Crystal, Space group, System, Theory, Remark, Energy per atom referenced to the P21/m atomic arrangement [meV/atom]
BiSbTe3, #160, R3m atomic arrangement with 33% mixed pairs, PET-OMat-S+D3(BJ) (machine-learned potential), -, 2.258
Ta3VC4, C2/m, R-3m order, LDA (VWN), doubtful: it includes the strain energy of another functional's geometry, -2.872
Hf2Se3Te, Cm, P3m1 order, rSCAN, doubtful: it includes the strain energy of another functional's geometry, -0.192
Pt2SSe3, #6, -, PET-MAD-S 1.6 (machine-learned potential), doubtful: it includes the strain energy of another functional's geometry, 3.740